Simulation summary

hybrid DFT (HSE06) run on orthorhombic Cs5OBrCl2 (No. 71) finished: calculated energy gap = 1.95 eV